DFT results

1. β-TeO3, (10-10) slab, film 4.3 angstroms in thickness: HSE06 distance between the film's outermost nuclei 5.083 Å, shortest distance between two atoms 1.751 Å
2. ZnCaPH (space group P6_3mc, no. 186), (11-20) slab, film 4.0 angstroms in thickness: HSE06 distance between the film's outermost nuclei 2.123 Å, shortest distance between two atoms 1.664 Å
3. CrK3H6 (space group Fm-3m, no. 225), (1 1 0) slab, film 8.9 angstroms in thickness: HSE06 distance between the film's outermost nuclei 8.129 Å, shortest distance between two atoms 1.727 Å
4. MgBaH4 (space group Cmcm, no. 63), (1 1 0) slab, film 3.9 angstroms in thickness: HSE06 distance between the film's outermost nuclei 2.400 Å, shortest distance between two atoms 1.874 Å
5. Al2B2N3As (space group Cm, no. 8), (0 1 0) slab, film 4.0 angstroms in thickness: r²SCAN (remark: doubtful: a label or description may not fit the structure that was computed) distance between the film's outermost nuclei 4.647 Å
6. MnCrVTi (space group P4mm, no. 99), (1 1 0) slab, film 6.1 angstroms in thickness: r²SCAN (remark: doubtful: the cells may be in different spin or electronic states, so their differences needn't come from the stated change) distance between the film's outermost nuclei 4.437 Å, shortest distance between two atoms 2.486 Å
7. Ba2H3I (space group P-3m1, no. 164), (11-20) slab, film 8.9 angstroms in thickness: HSE06 distance between the film's outermost nuclei 7.128 Å, shortest distance between two atoms 2.494 Å
8. LiCe2O3H (space group Immm), (100) surface, 3.4 Å film: PBEsol distance between the film's outermost nuclei 2.947 Å, shortest distance between two atoms 1.900 Å
9. CoKRb2H6 (space group Fm-3m, no. 225), (1 1 0) slab, film 8.8 angstroms in thickness: HSE06 distance between the film's outermost nuclei 8.002 Å, shortest distance between two atoms 1.534 Å
10. LuHOSe (space group P2_1/m, no. 11), (1 0 0) slab, film 15.2 angstroms in thickness: HSE06 distance between the film's outermost nuclei 13.87 Å, shortest distance between two atoms 0.970 Å
11. Cd4ZnS4Te (space group I-4m2), (100) surface, 6.2 Å film: HSE06 (remark: doubtful: the cells may differ in a second way, such as a distortion that only some of them made, so their differences needn't come from the stated change) distance between the film's outermost nuclei 5.022 Å
12. fcc NpH2, (1 1 1) slab, film 8.9 angstroms in thickness: PBEsol (remark: not the ground state) distance between the film's outermost nuclei 7.673 Å, shortest distance between two atoms 2.181 Å